Cl atom loss from gaseous SiCl₃(NH₃) to form SiCl₂(NH₃) was studied in r²SCAN-D4//ωB97X-D3(BJ) (remark: not checked against measurements), where its bond dissociation energy at 0 K equals 2.58 eV.

Within r²SCAN+rVV10, a free-standing (110) slab of nonpolar orthorhombic (Pbcn) ZrO₂ with 4 cation layers (Miller indices referred to a 5.0 × 5.6 × 5.2 Å cell, 2 H₂O adsorbed per 39 Å² surface cell on each side) (remark: not checked against measurements; the Pbcn crystal isn't quite a minimum; it may have no barrier to the lower form; only metastable) is found to have a mean bond length of O bound to 3 cations (at the surface) of 2.12 Å, a mean Bader charge of O bound to 3 cations (at the surface) of -1.33 e, a mean bond length of O bound to 4 cations (at the surface) of 2.23 Å, a mean Bader charge of O bound to 4 cations (at the surface) of -1.35 e, a mean bond length of OH bound to 1 cation (at the surface) of 1.99 Å and a mean Bader charge of OH bound to 1 cation (at the surface) of -0.67 e.

The reaction N-H* + RuCp2 → N-Ru(C5H5)* + CpH (RuCp2 = bis(cyclopentadienyl)ruthenium) on β-Si₃N₄(0001) with 6.0 OH/nm² and 6.0 NH/nm² (1.50 nm² supercell, gas pressure 10 Pa) was studied in transition-state theory on r²SCAN+rVV10 (remark: this method missed its lab check on sticking probabilities; a higher saddle may lie on the way; a lower path may exist; a structure isn't fully relaxed; the slab has a lower form; with estimated vibrations), where its log10 of the net rate per site in s⁻¹, ignoring competing reactions (150 °C) equals -26.2, its log10 of the net rate per site in s⁻¹, ignoring competing reactions (250 °C) equals -21.3, its log10 of the net rate per site in s⁻¹, ignoring competing reactions (350 °C) equals -17.9 and its log10 of the net rate per site in s⁻¹, ignoring competing reactions (450 °C) equals -15.4.

Within PBE0-D3(BJ)//ωB97X-D3(BJ), gaseous (SiMe2O)3 (name: hexamethylcyclotrisiloxane) is found to have a vertical ionization energy of 9.02 eV and an adiabatic ionization energy of 8.97 eV.

Within B2GP-PLYP-D3(BJ)//ωB97X-D3(BJ), the gas-phase dissociative electron attachment e⁻ + Mo(O)EtCl → MoOCl⁻ + C2H5 (remark: not checked against measurements; a ground state's spin is unsure) is found to have a thermochemical threshold energy at 0 K of 1.28 eV.

*SiCl₂N(C(CH₃)(NCH₃))(CH₃) → *Me-amd + *SiCl₂ on NiSi₂(111) (Si-term.) (Me-amd: N,N'-dimethylacetamidinate) was studied in RPBE//rev-vdW-DF2 (remark: not checked against measurements), where its reaction energy (each species adsorbed separately) equals -0.10 eV.

Within CCSD(T)//ωB97X-D3(BJ), the gas-phase dissociative ionization e⁻ + Sc(OMe)2 → Sc(OMe) + OCH3⁺ (rearranged) + 2 e⁻ (remark: not checked against measurements; spin-contaminated) is found to have a thermochemical threshold energy at 0 K of 11.78 eV.

the gas-phase reaction WF5Br → WF5 + Br was studied in ωB97M(2)//PBE0-D3(BJ), where its bond dissociation enthalpy at 298 K equals 253.0 kJ/mol.

A nearest-neighbor V_O–Sn_Hf pair in baddeleyite-type HfO₂ (most favourable atomic arrangement for each defect charge) was studied in r²SCAN (remark: not checked against measurements), where its relaxation volume (charge -1, Fermi level at the valence band top) equals 5.8 Å³ and its relaxation volume (charge -1, Fermi level at the conduction band bottom) equals 4.9 Å³.

the reaction SiH(CH3)3* → SiH(CH3)2* + CH3* on Ir(111) was studied in rev-vdW-DF2 (remark: not checked against measurements), where its reaction energy (each species adsorbed separately) equals -0.86 eV.

The Ti_Ga defect in GaN (1E20 defects/cc, defect charge +1, free-carrier scattering off) was studied in PBEsol (partly with r²SCAN force constants) + T-matrix and Boltzmann transport (remark: the same calculation in r2SCAN missed its lab check on dopants that give free carriers; the defect's scattering is probably a little low; from a small supercell, whose images affect the defect strongly), where its mean phonon-defect scattering rate from the force-constant change alone (1 THz) equals 0.029 ns⁻¹, its mean phonon-defect scattering rate from the force-constant change alone (1.5 THz) equals 0.14 ns⁻¹, its mean phonon-defect scattering rate from the force-constant change alone (2 THz) equals 0.44 ns⁻¹, its mean phonon-defect scattering rate from the force-constant change alone (3 THz) equals 1.9 ns⁻¹, its mean phonon-defect scattering rate from the force-constant change alone (4 THz) equals 6.0 ns⁻¹ and its mean phonon-defect scattering rate from the force-constant change alone (6 THz) equals 13 ns⁻¹.

molecular N₂ at an interstitial site in a-In-Zn-O (In:Zn atomic ratio 2:1) (electron chemical potential at the CBM, N₂ gas reservoir) was studied in HISS (remark: a learned potential made the glass; not checked against measurements; without dispersion), where its standard deviation over sites beside voids of the formation energy (charge 0) equals 0.40 eV.

the dissociative attachment process e + MoClBr₃ → Cl + MoBr₃⁻ in the gas phase was studied in B2GP-PLYP-D3(BJ)//ωB97X-D3(BJ) (remark: not checked against measurements), where its thermochemical threshold energy at 0 K equals 1.00 eV.

Zn at the Σ5 (001) twist grain boundary in bcc Mo (substituting on the most open Mo site, one solute atom per 0.99 nm²) was studied in r²SCAN (remark: this method missed its lab check), where its segregation energy from a substitutional site in bulk Mo (negative if bound) equals -0.31 eV.

Triethylaluminium adsorbed on a full inhibitor layer of (dimethylamino)trimethylsilane (bound by SiMe3(NMe2) → SiC5H14N* + ½ H2; 1.9 per nm²), less one molecule per cell, on bare Ru(0001) surface (1.57 nm² supercell) was studied in r²SCAN+rVV10 (remark: not checked against measurements), where its molecular adsorption energy (negative if bound) equals -2.51 eV.

the gas-phase reaction Mg(EtCp)2 + NH3 → Mg(EtCp)(NH2) + EtCpH was studied in PBE0-D3(BJ) (remark: not checked against measurements), where its reaction enthalpy at 298 K equals 100.2 kJ/mol and its reaction entropy at 298 K and 1 bar equals 64 J/(mol K).